* (101)-oriented α-cristobalite SiO2 with a single-silanol surface concentration of 4.9 × 10¹⁴ cm⁻², surface O atom (bonded to H and Si, and to Hf of the adsorbate; level with the adsorbate-free surface's top heavy atom) beside the adsorbed product of the step O-Hf(NEtMe)3* + O3 → O-Hf(NEtMe)2(NMeCHMe-OOOH)* (earlier: Hf(NEtMe)4 binds at O-H and loses NEtMe as HNEtMe), θ = 0.61 nm⁻²: r2SCAN+rVV10 (remark: the product may have lower forms) bond length O-H 0.97 Å, bond length O-Si 1.65 Å, bond length O-Hf (to the adsorbate) 2.49 Å